DFT results

According to rev-vdW-DF2, Ru(Me-amd)2(CO)2 adsorbed on Al-terminated RuAl(100) precovered with 1.9 CH3CH(CH2)CH3 per nm² (1.61 nm² cell, Me-amd: N,N'-dimethylacetamidinate) has a longest C-C bond length within the adsorbate of 1.51 Å, a longest Ru-C bond length within the adsorbate of 1.99 Å and a longest C-O bond length within the adsorbate of 1.28 Å.
At the rev-vdW-DF2 level, Al(hfac)I2 adsorbed on Al/Cu-terminated η2-CuAl(001) (axes b < c < a) (hfac: hexafluoroacetylacetonate) shows a longest C-C bond length within the adsorbate of 1.52 Å and a longest C-F bond length within the adsorbate of 1.37 Å.
According to rev-vdW-DF2, CH3CH(CH3)OH* on CO-precovered Mo(110), 10.7 CO nm⁻² (1.12 nm² cell) has a longest C-C bond length within the adsorbate of 1.53 Å and a C-O bond length within the adsorbate of 1.44 Å.
At the rev-vdW-DF2 level, Co(iPr-dad)2 adsorbed on Si-terminated CoSi2(111) precovered with 5.4 Cl per nm² (1.49 nm² cell, iPr-dad: 1,4-diisopropyl-1,4-diazabutadiene) shows a longest C-C bond length within the adsorbate of 1.53 Å, a longest Co-N bond length within the adsorbate of 1.93 Å and a longest C-N bond length within the adsorbate of 1.48 Å.
According to rev-vdW-DF2, cyclo[CH(SiI2)CHCHCHCH] on Sc/Si-terminated (010)-oriented ScSi (axes chosen so that c < a < b) (remark: some starts fell apart, so it may be short-lived) has a longest C-C bond length within the adsorbate of 1.50 Å.